Q: What does PBEsol give for monoclinic TiPd2Ag4 (space group C2/m) (+1% uniaxial deformation along [010], cell otherwise fixed)?
A: The average DOS within approximately ±0.2 eV of the Fermi level is 0.490 states/eV per atom, the energy difference ΔE with respect to the unstrained lattice is 0.810 meV/atom and the σ_uniaxial (tensile > 0) is 1.770 GPa.

Task: estimate the MS0 result for orthorhombic AgSn2Se3 (space group Immm) (+2% biaxial strain in (001), no Poisson relaxation).
Answer: average DOS within approximately ±0.2 eV of the Fermi level 0.364 states/eV per atom

Task: estimate the r²SCAN result for trigonal NbMo3CN3 (space group P3m1) (+0.8% (0001) biaxial strain).
Answer: average DOS within approximately ±0.2 eV of the Fermi level 0.326 states/eV per atom, energy difference ΔE with respect to the unstrained lattice 2.542 meV/atom and mean in-plane normal stress in the tension-positive convention 5.113 GPa

Q: What does PBEsol give for monoclinic Ti2NbTe4 (space group C2/m) (+0.75% (001) biaxial strain)?
A: The average DOS within approximately ±0.2 eV of the Fermi level is 0.834 states/eV per atom, the spin polarization near EF is 5.01 %, the highest spin moment of any atom is 0.309 Bohr magnetons, the energy difference ΔE with respect to the unstrained lattice is 0.737 meV/atom and the mean in-plane normal stress in the tension-positive convention is 1.048 GPa.

Q: What does mBEEF give for orthorhombic Sc4Bi3Se (space group Cmmm) (at 4.5 GPa)?
A: The average DOS within approximately ±0.2 eV of the Fermi level is 0.338 states/eV per atom.

Task: estimate the HSE06 result for MoPt (space group Pmma) (-0.5% uniaxial strain along [100]).
Answer: average DOS within approximately ±0.2 eV of the Fermi level 0.397 states/eV per atom, mean magnitude of the group velocity on the Fermi surface 5.807 10⁵ m/s, energy difference ΔE with respect to the unstrained lattice 0.633 meV/atom and σ_uniaxial (tensile > 0) -2.829 GPa

Q: What does HISS give for orthorhombic Ta3ZnN (space group Cmcm) (at 6 GPa)?
A: The average DOS within approximately ±0.2 eV of the Fermi level is 0.240 states/eV per atom.

Task: estimate the r²SCAN+rVV10 result for tetragonal NiGeSe2 (space group P4/nmm).
Answer: average DOS within approximately ±0.2 eV of the Fermi level 0.319 states/eV per atom

Task: estimate the r²SCAN result for monoclinic CuAl6 (space group C2/m).
Answer: average DOS within approximately ±0.2 eV of the Fermi level 0.318 states/eV per atom

Q: What does r²SCAN give for NiAs-type VS (at 5 GPa)?
A: The average DOS within approximately ±0.2 eV of the Fermi level is 0.707 states/eV per atom and the mean magnitude of the group velocity on the Fermi surface is 3.775 10⁵ m/s.

Q: What does WC give for tetragonal Ru5Co3PtNi (space group P4mm)?
A: The average DOS within approximately ±0.2 eV of the Fermi level is 1.287 states/eV per atom, the spin polarization near EF is -4.49 % and the highest spin moment of any atom is 0.800 Bohr magnetons.

Task: estimate the r²SCAN+rVV10 result for trigonal Pt2ZrS3Te3 (space group P3m1) (fixed Hf2ZrS3Te3 cell).
Answer: average DOS within approximately ±0.2 eV of the Fermi level 0.340 states/eV per atom

Q: What does vdW-DF give for 1T-TiSe2?
A: The average DOS within approximately ±0.2 eV of the Fermi level is 0.279 states/eV per atom and the mean magnitude of the group velocity on the Fermi surface is 2.721 10⁵ m/s.

Q: What does r²SCAN+SOC give for Mg2Pt4B (space group Cmmm)?
A: The average DOS within approximately ±0.2 eV of the Fermi level is 0.291 states/eV per atom.

Task: estimate the optPBE-vdW result for Ca6Mg2CN (space group P4/mmm) (at 1 GPa).
Answer: average DOS within approximately ±0.2 eV of the Fermi level 0.922 states/eV per atom

Q: What does HSEsol give for cubic Ti3Si (space group Fm-3m)?
A: The average DOS within approximately ±0.2 eV of the Fermi level is 0.318 states/eV per atom, the spin polarization near EF is -30.67 %, the G_VRH is 63.66 GPa, the Hill-averaged Young's modulus is 167.2 GPa, the single-crystal elastic constant C11 is 200.4 GPa and the single-crystal elastic constant C12 is 123.1 GPa.